| formula | space group | case | functional | remark | result |
|---|---|---|---|---|---|
| Rh3Bi2S2 | R-3m, #166 | manganese substituting for rhodium (Mn_Rh), 1 out of 12 | r²SCAN | - | substitution energy E_sub -0.2 eV |
| fergusonite gadolinium tantalate | C2/c, #15 | selenium substituting for tantalum (Se_Ta), 1 out of 4 | r²SCAN | doubtful: it includes the strain energy of another functional's geometry | substitution energy E_sub 9.4 eV |
| Sc2FeAl4Si2 | I4/mmm, #139 | neutral argon in an interstitial position (Ar_i), supercell size: 36 atoms | r²SCAN | - | mean density of states in a window of roughly ±0.4 eV centred on E_F 0.384 states/eV per atom |
| Y3ZnGa3Ge2 | P-62m, #189 | - | HISS | - | mean density of states in a window of roughly ±0.2 eV centred on E_F 0.236 states/eV per atom |
| RuCo2Cu | I-4m2 | (100) surface, 7.0 Å film | r²SCAN | - | mean nearest-neighbour (NN) spacing 2.514 Å; film thickness measured between the outermost atomic centers 5.482 Å; minimum nearest-neighbour distance 2.481 Å |
| Ba4CaAg | P4/mmm, #123 | (110) facet, 11.6 Å thick | HISS | - | workfunction 2.3 eV |
| BaPd2GeAs | I4/mmm, #139 | neutral antisite germanium on the arsenic sublattice (Ge_As), supercell size: 30 atoms | GGA-PBEsol | - | mean density of states in a window of roughly ±0.4 eV centred on E_F 0.486 states/eV per atom |
| La2Cu3Ge | Fmmm, #69 | - | GGA-PBEsol | - | mean density of states in a window of roughly ±0.4 eV centred on E_F 0.692 states/eV per atom |
| Rh6CoPt2 | C2/m, #12 | - | r²SCAN | - | net magnetization 0.5 Bohr magnetons per atom |
| Pd2Sn3 | P6_3/mmc, #194 | indium substituting for palladium (In_Pd), 1 out of 12 | PET-MAD-S 1.6 (machine-learned potential) | - | substitution energy E_sub 1.1 eV |
| Ir8Co | I4/mmm, #139 | (100) facet, 4.0 Å thick | MACE-MPA-0 (machine-learned potential) | - | E_surf 2.9 J/m^2 |
| K3Ta2PbO9 | P-3m1, #164 | yttrium substituting for potassium (Y_K) (site 1 of 2), 1 out of 6 | MACE-MPA-0 (machine-learned potential) | - | substitution energy E_sub -6.5 eV |
| Sc4SnC2Sb | P-6m2, #187 | neutral scandium vacancy (V_Sc) (site 1 of 2), 32-atom simulation cell, with respect to the elemental phases | GGA-PBEsol | doubtful | formation enthalpy 5.1 eV |
| Ti2W5 | R-3m, #166 | tantalum substituting for tungsten (Ta_W) (next to 6 Ti and 8 W), dopant: Ta, 2.86% | HSE | - | mean density of states in a window of roughly ±0.4 eV centred on E_F 0.689 states/eV per atom |
| K4CuAgSb2 | C2/m, #12 | - | GGA-PBEsol | doubtful | relative permittivity ε_r (electronic contribution, averaged over directions) 7.372; polarization-averaged long-wavelength refractive index 2.715 |
| Hf2Nb3MoN6 | Amm2, #38 | - | r²SCAN | - | ΔE_f -1.3 eV atom⁻¹ |